crystal  space group  method  DOS at EF [per eV per atom]
Ba2AgPuS5 (barium silver plutonium sulfide)  No. 36  r2SCAN+rVV10  0.52
Zr2Nb2Rh intermetallic  No. 139  DFT-r2SCAN  0.97
ordered ScTe0.5S0.5  No. 194  DFT-r2SCAN  0.31
RuPdZnAl intermetallic  No. 216  DFT-r2SCAN  0.32
CuGaAl intermetallic  No. 131  DFT-r2SCAN  0.28
Y2PdAg intermetallic  No. 123  DFT-r2SCAN  0.71
Sr4RhCl3 (strontium rhodium chloride)  No. 13  r2SCAN+rVV10  0.19
Ba2Pd6ZnSn intermetallic  No. 12  DFT-r2SCAN  0.29
MgRh4Ge6 (magnesium rhodium germanide)  No. 121  DFT-r2SCAN  0.14
Ba3BiAs (barium bismuth arsenide)  No. 65  r2SCAN+rVV10  0.014
Zn11GaSn intermetallic  No. 12  DFT-r2SCAN  0.29
Ba6NiPdAu2 intermetallic  No. 146  DFT-r2SCAN  0.47